DFT results

We ran r2SCAN on decohesion between adjacent (0001) planes in rhombohedral germanium(II) telluride (GeTe) [R3m, no. 160] (polar rhombohedral structure, cut between atomic planes 2.24 Å apart, with Ge outermost on one side and Te on the other) (remark: may depend on the slab's thickness) and found that its unrelaxed W_sep at large separation is 0.555 J m⁻².
When a V atom (in C3H8O3V; bonded to 3 O, and to O of the surface) of the adsorbed product of the step O-VO(OiPr)2* + H2O → O-VO(OH)(OiPr)* + iPrOH (earlier: VO(OiPr)3 binds at O-H and loses OiPr as iPrOH) on α-cristobalite SiO2(101) with 4.9 single silanols per nm² (coverage 0.61 per nm²) is calculated with r2SCAN on r2SCAN+rVV10 geometries (remark: the product may have lower forms; less sure, as electrons probably drifted into a level that the hole pulls down), the final-state Bader charge of V, including the core-hole charge is 1.92 e and the ΔN_Bader of the adsorbate (core-hole state minus ground state, overestimates charge transfer) is 0.36.
We ran r2SCAN+rVV10 on rock salt Al0.67Sc0.33N with P on 4.17% of the anion sites (zero stress, one Al32Sc16P2N46 special quasirandom structure (SQS)) (remark: this method missed its lab check) and found that its energy relative to the wurtzite phase is 179.9 meV per formula unit.
When SiBr3N(CH3)2 adsorbed on Si-terminated ZrSi2(021) (axes c < a < b) is calculated with rev-vdW-DF2, the ΔE_ZPE upon adsorption is 0.02 eV, the q_ads (Bader) is -0.03 e, the ΔΦ (after minus before adsorption) at one adsorbate per 0.92 nm² is -0.52 eV and the largest harmonic frequency of the adsorbed species is 3030 cm⁻¹.
We ran harmonic transition-state theory on optB88-vdW//rev-vdW-DF2 on the surface reaction Al(CH3)(ads) + H(ads) → Al(ads) + CH4(ads) on Pt(111) (remark: the same calculation in rev-vdW-DF2 missed its lab check on barriers) and found that its log10(kf/s⁻¹) at 200 °C, per site at unit coverages is -3.8, its log10(kf/s⁻¹) at 300 °C, per site at unit coverages is -1.0, its log10(kf/s⁻¹) at 400 °C, per site at unit coverages is 1.0 and its log10(k_rev/s⁻¹) at 300 °C, per site at unit coverages is 3.9.
When a Ga atom (bonded to 4 O; 3.09 Å from the defect) at interstitial H (charge +1; as a hydroxyl; nearest metals In at 2.5 Å, In at 2.7 Å, In at 2.7 Å, In at 2.8 Å and In at 2.9 Å) in amorphous In-Ga oxide (In:Ga = 2:1) is calculated with LAK on r2SCAN geometries (remark: such values missed their lab check; a learned potential made the glass), the ⁷¹Ga quadrupole coupling constant (C_Q) is 15.7 MHz.
We ran PBEsol on a single N adatom on Au(111) (remark: not checked against measurements) and found that its adsorption energy relative to the free atom (negative = bound) is -3.129 eV.
When an O atom (bonded to 1 Ga and 2 Zn; 2.62 Å from the defect) at interstitial H (charge -1; as H on metal; nearest metals Zn at 1.7 Å, Zn at 1.7 Å, Zn at 2.8 Å, Zn at 3.1 Å and Ga at 3.2 Å) in amorphous Ga-Zn-O with Ga:Zn = 1:1 is calculated with r2SCAN (remark: such values missed their lab check; a learned potential made the glass; usually not the lowest form at this charge; the sign means little, as η is near 1), the oxygen-17 quadrupolar coupling C_Q is 4.55 MHz and the asymmetry ηQ of the quadrupole coupling tensor is 0.92.
When the reaction ScCp3* → ScCp2* + (Cp)* on Al/Sc-terminated Al3Sc(111) precovered with 2.5 (Cp) per nm² (supercell area of 2.03 nm²) is calculated with harmonic transition-state theory on r2SCAN+rVV10//rev-vdW-DF2 (remark: the same calculation in rev-vdW-DF2 missed its lab check on clean surfaces' barriers; any barrier to entering the layer is left out; only an estimate, as no saddle converged; may be too fast, as any rise to the separated fragments isn't counted), the log10 of the reactive uptake coefficient at 300 °C, excluding site blocking by the layer is -4.4.
When In_P near the Al2O3/InP(001) interface with In termination of the InP (4.7 Å into the InP from interface 2, the lower cation-terminated (001) face of InP against Al2O3, at a site bonded to 4 In) is calculated with HSE06 (remark: one site in one model; includes a wider rearrangement of the stack; not converged with the cell's size; this method missed its lab check), the Franck–Condon (vertical) charge transition level, +3 → +2, above the InP valence band edge is 0.77 eV, the reorganization energy in the final charge state, q = +3 → +2 is 0.36 eV, the Franck–Condon (vertical) charge transition level, +2 → +3, above the InP valence band edge is 0.06 eV, the reorganization energy in the final charge state, q = +2 → +3 is 0.35 eV and the offset ΔQ of the potential energy minima in the configuration coordinate diagram, +3/+2 is 4.8 amu^½ Å.
We ran r2SCAN+rVV10 on the reaction N-TiCl3* + N2H4 → N-TiCl2(NHNH2)* + HCl (co-reactant's ligand exchange; following N-H* + TiCl4 → N-TiCl3* + HCl; the grafted Ti is bonded to one N and two NH of the surface) on TiN(111) capped by a complete NH layer occupying the next N layer's sites (0.93 nm² supercell) and found that its zero-point vibrational contribution to the activation energy out of the adsorbed precursor state is -0.17 eV, its change in the transition-state energy on including ZPE, versus separated reactants is -0.10 eV, its zero-point energy correction to the adsorption energy before reaction is 0.07 eV and its ZPE(separated products) − ZPE(separated reactants) is -0.13 eV.
When an ordered monolayer of the thiol C7H8S (R-SH → RS* + ½ H2, R = benzyl) on bare NiAl(110) is calculated with optB88-vdW on rev-vdW-DF2 geometries (remark: this kind of calculation missed its lab check), the most favorable packing density by energy per molecule (3.46 or 4.33) is 4.33 molecules/nm².
We ran harmonic transition-state theory on optB88-vdW//rev-vdW-DF2 on AlHCl2* → AlHCl* + Cl* on the Al-terminated Ni2Al3(10-11) surface (remark: the same calculation in rev-vdW-DF2 missed its lab check on barriers) and found that its log10(kf/s⁻¹) at 200 °C is 7.4, its log10(kf/s⁻¹) at 300 °C is 8.3, its log10(kf/s⁻¹) at 400 °C is 9.0, its log10(k_rev/s⁻¹) at 300 °C, per site at unit coverages is 7.7 and its common logarithm of the reaction probability per molecule striking the surface from the gas at 300 °C is 0.0.
We ran PBEsol ΔSCF on r2SCAN+rVV10 geometries on a surface Al atom (bonded to 3 O, and to P of the adsorbate; 0.2 Å above the adsorbate-free surface's top heavy atom) beside intact adsorbed PCl3 on bare α-Al2O3(0001) (coverage 0.73 per nm²) (remark: its lab check passed, but had no case like this; its calibration, in a metal, may not carry over; at best metastable, as a reacted form is lower) and found that its binding energy Eb of the aluminum 2p3/2 level with respect to the vacuum level of the surface without adsorbates (calibrated to one measured line) is 78.33 eV.
We ran r2SCAN on a Ga atom (bonded to 5 O and 1 H; to 6 O without the defect; 1.93 Å from the defect) at an O vacancy holding one H (charge -1; as H on metal; the missing O was bonded to 1 In and 3 Ga; nearest metals Ga at 1.8 Å, Ga at 2.0 Å, In at 2.5 Å, Ga at 2.5 Å and Ga at 3.1 Å) in amorphous In-Ga-Zn-O (In:Ga:Zn = 1:4:1) (remark: not checked against measurements; a learned potential made the glass; metals trap two of the electrons, and in HSE06 such forms are almost never as stable as charge +1; without the cell's charged background, about 0.2 eV higher per unit of positive charge; with the core hole its sign may differ) and found that its initial-state Ga 1s binding energy relative to the average for gallium in the defect-free film is -0.19 eV and its defect-induced initial-state shift in the Ga 1s binding energy of the same atom is 0.36 eV.
When the third transition state in the aqueous cleavage of the Si-N bond of Si(OSiH3)2(NH2)-NHSiH3 (a cluster model of silicon oxynitride) by HF2⁻ with NH4⁺ (3 further explicit waters, etchant at 1 mol/L, its parts already together, associative path; at this point: H transfer) is calculated with B3LYP-D4/C-PCM, the distance between the central Si and the leaving N is 1.861 Å and the imaginary-mode frequency νi (magnitude) is 1033 cm⁻¹.
We ran PBE0-D3(BJ) on r2SCAN+rVV10 geometries on the reaction Ga-O + H2 → Ga-H + H-O of one molecule with one Ga-O bond in Ga2O3 glass (for one representative 1.92 Å Ga–O bond, attacked Ga coordinated by 5 O, leaving O by 3 Ga, at 113° and 115° to the breaking bond) (remark: barely checked against measurements; a learned potential made the glass; probably about 0.2 eV too low, to judge by coupled cluster on molecules; the search is unsure in glasses with a metal; reducing the cations instead may be far more favourable; a higher saddle may lie on the way) and found that its energy of the activated complex relative to the free gas and the bare glass is 2.15 eV and its activation barrier ΔE‡ referenced to the molecule's most stable precursor state at the bond is 1.55 eV.
We ran HSE06 on Al-site P (P_Al) in aluminium nitride (AlN) (total spin moment of 1 μB in the -3 charge state and 0 μB in the -4 charge state) (remark: one charge is never the lowest (negative U); an unsure charge correction) and found that its generalized coordinate change ΔQ, charge states -3/-4 is 1.54 amu^½ Å and its largest shift in atomic position between the relaxed -3 and -4 charge states is 0.23 Å.
When a complex of Si-site Be and Si-site vanadium in 4H-carborundum [P6_3mc, no. 186] (4H polytype, charge -2, spin 1/2, on the hexagonal site of Si and the quasi-cubic site of Si, about Cs symmetry, nucleus: V with 4 C at 1.85 to 2.09 Å, part of the defect and with the most spin) is calculated with HSE06 (remark: transition-metal guests' couplings missed their lab check; the orbital term is left out, and may be large), the weakest principal component of the vanadium-51 hyperfine coupling is 2.59 MHz, the A(⁵¹V) principal value (second largest in magnitude) is 7.66 MHz, the ⁵¹V HFC tensor eigenvalue with the largest absolute value is -276 MHz and the core spin-polarization contribution to A_iso(⁵¹V) is -258 MHz.
When the step RuF5(ad) + Al(ad) → RuF4(ad) + AlF(ad) on the Al/Ru termination of RuAl(110) is calculated with rev-vdW-DF2 (remark: this method missed its lab check; the top lies below the separated reactants or products), the activation energy Ea (reference: reactants adsorbed separately) is -0.04 eV.
We ran r2SCAN on the 18 In atoms in amorphous In-Zn oxide (In:Zn = 1:3) (defect-free, quenched sample 6) (remark: not checked against measurements; a learned potential made the glass) and found that its std dev of initial-state ΔBE(In 1s) over atomic sites is 0.15 eV, its most negative deviation of the initial-state indium 1s binding energy from its mean is -0.37 eV and its maximum initial-state In 1s binding-energy shift relative to the mean over these atoms is 0.21 eV.
When the splitting of surface-bound Ta(CO)3 into surface-bound Ta(CO)2 and CO on the nitrogen-terminated (10-11) face of the epsilon phase of TaN is calculated with r2SCAN+rVV10//rev-vdW-DF2 (remark: the same calculation in rev-vdW-DF2 missed its lab check), the activation energy (Ea) relative to the adsorbed reactant state is 0.39 eV.
We ran harmonic transition-state theory on RPBE//rev-vdW-DF2 on the reaction MoCp2Cl2* → MoCpCl2* + (Cp)* on Mo(110) precovered with 9.1 NH per nm² (supercell area of 1.75 nm²) (remark: the layer rearranges into a higher form than its reference, and a lower one may exist; an adsorbed state may be short-lived; the layer has a lower arrangement that the search missed; only an estimate, as no saddle converged; may be too fast, as any rise to the separated fragments isn't counted; the reactant is unbound in this method, so this means little) and found that its log10(kf/s⁻¹) at 200 °C is 0.0, its log10(kf/s⁻¹) at 300 °C is 2.1 and its log10(kf/s⁻¹) at 400 °C is 3.6.
When the gas-phase dissociation AsH2(hmds)⁺ → AsH2 + hmds⁺ (rearranged) (hmds: bis(trimethylsilyl)amido) is calculated with ωB97M-V//ωB97X-D3(BJ) (remark: not checked against measurements), the ΔE of dissociation at 0 K is 0.68 eV.
We ran PBEsol on HSE06 geometries on Ag on Si's site in beta-Si3N4 [P63/m] (charge +1, spin 2, about Cs symmetry, nucleus: Si with 4 N at 1.71 to 1.74 Å, 4.14 Å from the atom with the most spin, mean of 2 alike) (remark: the ground state is unsure; the isotropic part lacks core polarization) and found that its isotropic part of the ²⁹Si hyperfine tensor is 3.05 MHz and its axial component b of the ²⁹Si hyperfine tensor (A∥ = a + 2b) is -0.27 MHz.
When the reaction Si-N + HCl → Si-Cl + H-N of one molecule with one Si-N bond in Si4O5N2 glass (saddle point for a typical Si–N bond (1.71 Å), Si coordinated by 1 O and 3 N, leaving N coordinated by 3 Si, angles to the bond 113° and 119°) is calculated with r2SCAN+rVV10 (remark: a learned potential made the glass; the highest of 2 saddles; the attacked bond doesn't fully break), the Bader charge on the attacked Si atom is 3.13 e, the Bader charge on the leaving N atom is -2.16 e, the AIM charge on the chlorine atom from the reactant molecule is -0.66 e and the partial charge (Bader) on the transferred H is 0.46 e.
When a slab model of the monoclinic HfO2 (010) surface (P21/c, free-standing, 5 cation layers) (no adsorbates) is calculated with LDA on r2SCAN+rVV10 geometries (remark: not checked against measurements), the γ_surf (mean of both faces) is 1.7 J m⁻², the relative energy ΔE referenced to monoclinic P21/c bulk is 568.5 meV per cation and the absolute value of the vacuum-level discontinuity across the film is 0.00 eV.
We ran rev-vdW-DF2//r2SCAN+rVV10 on the reaction SiH(NMe2)3 → SiH(NMe2)2* + NMe2* (dissociative adsorption) on bare Si(100), with buckled dimers (p(2×2)) (1.18 nm² cell) (remark: not checked against measurements; other bonds change too) and found that its ΔE_rxn (separated reactants → product) is -2.75 eV.
When Mg-site Pd (Pd_Mg) in magnesium monoxide (MgO) (charge 0, spin 1, about Oh symmetry) is calculated with HSE06, the net spin magnetization summed over all Mg sites is 0.01 electrons, the net spin magnetization summed over all O sites is 0.63 electrons and the net spin magnetization summed over all Pd sites is 1.36 electrons.
When a bilayer of PtSSe (Se-Pt-S from the bottom) on GaS in AbbA AbC stacking (sites lettered from the bottom, anions in capitals, strained to a common lattice) is calculated with rev-vdW-DF2 (remark: not checked against measurements; sensitive to the choice of valence shells), the E − E(AbbA BcA) is 65.50 meV per unit cell and the d_int (distance between the layers' facing atomic planes) is 3.785 Å.
We ran HSE06 on a Ga vacancy with added 2 H near the interface of Al2O3 on As-terminated In0.5Ga0.5As(001) (interface 1 (Al2O3 on the upper As-terminated In0.5Ga0.5As(001) face), 5.4 Å into the In0.5Ga0.5As) (remark: one site in one model) and found that its total spin magnetic moment (q = 0) is 1 Bohr magnetons and its highest Hirshfeld atomic spin density, on As, q = 0 is 0.47 Bohr magnetons.
We ran HSE06 ΔSCF on r2SCAN geometries on the C–Si complex (C_As–Si_Ga) in gallium monoarsenide (GaAs) (charge 0, atom: Ga with 1 C at 2.10 Å and 3 As at 2.50 to 2.53 Å, 2.1 Å from the defect) (remark: such values missed their lab check, which had only other elements; one k-point can split like atoms by about 0.3 eV) and found that its Ga 2p BE shift vs. pristine crystal is 0.04 eV.